{"formula": "Rb2Li2SiO4", "sg": "C2/m, monoclinic", "xc": "PBEsol", "incompressibility [GPa]": 75}
{"formula": "In4BSb5", "sg": "Imm2, orthorhombic", "xc": "PBEsol", "atomic volume [Å³ per atom]": 31}
{"formula": "Lu2InSe", "sg": "R-3m", "xc": "r2SCAN", "electronic density of states near the Fermi level (within about 0.2 eV) [states/eV per atom]": 0.411, "⟨vF⟩ [10⁵ m/s]": 5.647, "Drude plasma energy ħω_p averaged over directions [eV]": 4.093, "bare in-plane plasma frequency ωp,ab [eV]": 4.153, "c-axis Drude plasma frequency [eV]": 3.972, "⟨ρλ⟩ (orientational average) [10⁻¹⁶ Ω m²]": 18.12}
{"formula": "CdH4O2Br2", "sg": "C2/m, monoclinic", "xc": "PBEsol", "remark": "without LO-TO splitting", "highest optical phonon frequency at Γ [cm-1]": 3467}
{"formula": "Sc2InYN4", "sg": "R-3m, rhombohedral", "xc": "r2SCAN", "electron effective mass [m_e]": 0.42}
{"formula": "vacancy-ordered double perovskite cesium hexabromoplatinate", "sg": "Fm-3m, cubic", "xc": "PBEsol", "lowest zone-center optical phonon frequency (negative if imaginary) [cm-1]": 41.74}
{"formula": "Ca3Al2Te6", "sg": "R3, rhombohedral", "xc": "r2SCAN", "atomic volume [Å³ per atom]": 38}
{"formula": "B5P4Sb", "sg": "Imm2, orthorhombic", "xc": "PBEsol", "remark": "doubtful", "electron effective mass [m_e]": 0.30}
{"formula": "MnSc2O", "sg": "R3m, rhombohedral", "xc": "PBEsol", "lowest zone-center optical phonon frequency (negative if imaginary) [cm-1]": 123.1}
{"formula": "CaZnTa2N2O4", "sg": "I-42m", "xc": "mBEEF", "hole effective mass (harmonic mean over directions) [m_e]": 0.393}
{"formula": "Hf3NbC2Si2", "sg": "P3m1, trigonal", "xc": "LDA", "remark": "doubtful: it includes the strain energy of another functional's geometry", "ΔHf [eV atom⁻¹]": -0.8}
{"formula": "RhAl4", "sg": "R-3m, rhombohedral", "xc": "vdW-DF2", "atomic volume [Å³ per atom]": 17}